ZrGeSi4N8 [Pm] / rev-vdW-DF2 / hole effective mass m_h* harmonically averaged over directions 1.270 m0
Ge7C [P3m1], neutral carbon antisite on the germanium site (C_Ge) (site 3 of 7), 32-atom host supercell / TPSS / density of states N(E) averaged over approximately E_F ± 0.4 eV 0.140 states/eV per atom
WMoC [P21212], (001) surface, 6.0 Å film / DFT (r2SCAN) / work function 4.35 eV
WRu [R-3m], (11-20) surface, t_film = 4.1 Å / r2SCAN+SOC / density of states N(E) averaged over approximately E_F ± 0.2 eV 0.877 states/eV per atom
HgZnSe2 [P63mc] / DFT (PBE) (remark: doubtful) / single-crystal elastic constant C44 16.14 GPa / Voigt-Reuss-Hill Poisson ratio ν_VRH 0.338 / v_L (polycrystal) 3.313 km s⁻¹ / transverse sound velocity v_t of the polycrystalline aggregate 1.640 km s⁻¹ / Θ_D (elastic) 182.7 K
TaMoTe4 [P-6m2], substitutional antimony on the molybdenum site (Sb_Mo), site fraction 1/4 / r2SCAN+rVV10 (remark: doubtful) / density of states N(E) averaged over approximately E_F ± 0.4 eV 0.578 states/eV per atom
NbP [P-6m2], (11-20) surface, 8.2 Å film / DFT (r2SCAN) / density of states N(E) averaged over approximately E_F ± 0.2 eV 0.458 states/eV per atom
CdZn2In2O6 [R3m], substitutional gallium on the zinc site (Ga_Zn) (site 1 of 2), 25% Ga doping / SCAN / calculated energy gap between occupied and unoccupied states 0.000 eV